DFT-PBEsol run on hydroxylated (101) face of α-cristobalite SiO2 with 4.9 OH nm⁻² present as single silanols, band of the symmetric Ru-C stretch of CH bonded to two C and Ru (mixed with the skeletal bend at Ru bonded to seven C and O; one mode per cell) at the reacting site before the step O-Ru(C5H5)(CO)2* + H2O → O-Ru(OH)(CO)2* + CpH (earlier: RuCpEt(CO)2 binds at O-H and loses Et as C2H6), 1.6 nm² surface cell (remark: not checked against measurements; less sure, as it couples to atoms that were held) finished: IR band intensity per simulation cell (electric field along the surface normal) = 3.5 km/mol